| crystal | symmetry | theory | result |
|---|---|---|---|
| monoclinic Y4Sb2AsS | #10 | r2SCAN+rVV10 | average Bader charge of Y 1.76 e; average Bader charge of Sb -1.76 e; average Bader charge of As -1.92 e; average Bader charge of S -1.59 e |
| Cs2Ag2MgBr6 | R-3m | HSE06 | calculated E_gap 3.2 eV |